{"formula": "MnGa3", "sg": "P42/mnm", "case": "(111) surface", "xc": "DFT-r2SCAN", "work function φ [eV]": 4.18}
{"formula": "A15 Ti3Ir", "case": "(111) slab", "xc": "DFT-PBEsol", "work function φ [eV]": 3.59}
{"formula": "RhAg8", "sg": "No. 139", "case": "(411) slab", "xc": "DFT-r2SCAN", "work function φ [eV]": 4.34}
{"formula": "Hf2BeSi", "sg": "No. 11", "case": "(100) slab", "xc": "DFT-r2SCAN", "work function φ [eV]": 3.14}
{"formula": "Gd2PtGe2", "sg": "No. 12", "case": "(20-1) slab", "xc": "DFT-r2SCAN", "work function φ [eV]": 2.98}
{"formula": "Sn3Se4", "sg": "No. 65", "case": "(201) slab", "xc": "r2SCAN+rVV10", "work function φ [eV]": 4.83}
{"formula": "YScS2", "sg": "R-3m", "case": "(10-14) surface", "xc": "DFT-r2SCAN", "work function φ [eV]": 2.46}
{"formula": "Pb", "sg": "Fm-3m", "case": "(100) surface", "xc": "DFT-r2SCAN", "work function φ [eV]": 3.91, "observed": "work function = 4.01 eV ((100) face)"}